SOGGA run on GaAgSc (space group P-6m2, no. 187) (remark: doubtful: it includes the strain energy of another functional's geometry) finished: E_form = -0.49 eV/atom
DFT-r2SCAN run on CdPb₂SSe₂ (space group I4mm, no. 107), neutral Pb self-interstitial, 30-atom cell, μi = μi(pure element) finished: energy of formation = 3.11 eV
B1WC run on YFrPo₂ (space group P6₃/mmc, no. 194), neutral H interstitial, 32 atoms per supercell (remark: doubtful: the moment doesn't fit the electron count, so bands are partly filled on this k-mesh) finished: calculated largest spacing between adjacent energy levels near the Fermi level = 0.919 eV, calculated occupied-unoccupied gap = 0.000 eV, net μ_spin per cell = 0.500 μB, largest on-site spin moment = 0.075 μB
SOGGA11 run on RhTaSi (space group Pnma, no. 62), substitutional Ag on the Rh site, 25% Ag-doped finished: electronic density of states near the Fermi level (within about 0.4 eV) = 0.457 states/eV per atom
DFT (LDA) run on (100) NiIrSr₂O₆ surface (space group I4/m, no. 87), 8.2 Å slab finished: electronic density of states near the Fermi level (within about 0.2 eV) = 0.811 states/eV per atom, spin polarization P close to the Fermi level = 4.02 %, largest on-site spin moment = 1.214 μB
PET-OMat-S (machine-learned potential) run on SnGa₂MgN₄ (space group Pmm2, no. 25) finished: mean atomic volume = 13.1 Å³ per atom
MACE-MPA-0 (machine-learned potential) run on (010) Zn₂Ag₂TeO₆ surface (space group C2/m, no. 12), 9.2 Å slab finished: surface energy = 0.49 J m-2
DFT-PBEsol run on ordered Hg₀.₂Zn₀.₈Te (space group I-4m2, no. 119) finished: lowest ω_opt(Γ) (< 0 if imaginary) = 24.77 cm⁻¹
HISS run on (001) TaCa₃N₃ surface (space group Cmcm, no. 63), 7.6 Å slab finished: calculated direct band gap = 0.524 eV
DFT-HSE06 run on (10-10) AlPtTh surface (space group P-62m, no. 189), 12.5 Å slab finished: electronic density of states near the Fermi level (within about 0.2 eV) = 0.463 states/eV per atom
PET-OMat-S (machine-learned potential) run on (100) Rh₅Ge₂Si surface (space group Pbam, no. 55), 5.4 Å slab finished: surface energy = 1.56 J m-2
r2SCAN+rVV10 run on In₂CuCo (space group P6/mmm, no. 191), substitutional Cd on the In site (next to 6 Cu), 1/18 substitution finished: electronic density of states near the Fermi level (within about 0.4 eV) = 0.354 states/eV per atom, spin polarization P close to the Fermi level = -27.29 %, largest on-site spin moment = 1.644 μB
DFT-HSE06 run on (11-20) Y₃Ca surface (space group P-6m2, no. 187), 3.6 Å slab (remark: doubtful: the cells may differ in a second way, such as a distortion that only some of them made, so their differences needn't come from the stated change) finished: work function = 2.72 eV
r2SCAN+SOC run on Zn₄IrY₅ (space group P4/mmm, no. 123) (remark: doubtful: it includes the strain energy of another functional's geometry) finished: E_form = -0.51 eV/atom
TASK run on (100) PtV₇ surface (space group I4/mmm, no. 139), 4.2 Å slab finished: electronic density of states near the Fermi level (within about 0.2 eV) = 1.410 states/eV per atom
PBEsol+D3(BJ) run on (001) SbP₅ surface (space group P2₁/m, no. 11), 5.4 Å slab finished: electron affinity (EA) = 4.29 eV
vdW-DF run on (0001) Sm-type metallic lithium surface, 5.0 Å slab finished: electronic density of states near the Fermi level (within about 0.2 eV) = 0.529 states/eV per atom
rev-vdW-DF2 run on Sr2PbGe2 (space group Cmmm), (100) surface, 4.0 Å film (remark: doubtful: it includes the strain energy of another functional's geometry) finished: surface energy = 0.81 J m-2
DFT-PBEsol run on Rh₃WMg₂ (space group P4/mmm, no. 123), substitutional Au on the Rh site (next to 8 Mg and 4 Rh), 1/12 substitution finished: ΔE_sub = -0.61 eV
r2SCAN+rVV10 run on In₄AlP₃Sb₂ (space group Imm2, no. 44) (remark: doubtful: it includes the strain energy of another functional's geometry) finished: E_form = -0.30 eV/atom
DFT-r2SCAN run on Al₃GaPt₄Sr₂ (space group P-4m2, no. 115), neutral Al vacancy defect (5-fold site), 30 atoms per supercell finished: electronic density of states near the Fermi level (within about 0.4 eV) = 0.433 states/eV per atom
DFT (LDA) run on (100) Ag₂Pd₅ surface (space group C2/c, no. 15), 12.3 Å slab finished: calculated band gap Eg = 0.00 eV
HSE12s run on (010) AuPd₅ surface (space group C2/m, no. 12), 4.1 Å slab finished: calculated band gap Eg = 0.00 eV
DFT-r2SCAN run on Ni₂La₃N₃P₂ (space group I4/mmm, no. 139) finished: unit-cell parameter a = 3.804 angstrom, lattice parameter c = 21.40 angstrom